Simulation summary

Q: What does r2SCAN + spin-orbit coupling give for electrons in RbSbBrF3 [P-1]?
A: The maximum PF/τ at room temperature is 4.8 ×10¹⁰ W/(m K² s), the maximum PF/τ at 600 K is 12 ×10¹⁰ W/(m K² s) and the maximum PF/τ at 900 K is 14 ×10¹⁰ W/(m K² s).

Task: estimate the HSE06 + spin-orbit coupling result for holes in B1 PbS.
Answer: maximum PF/τ at room temperature 7.5 ×10¹⁰ W/(m K² s), maximum PF/τ at 600 K 38 ×10¹⁰ W/(m K² s) and maximum PF/τ at 900 K 86 ×10¹⁰ W/(m K² s)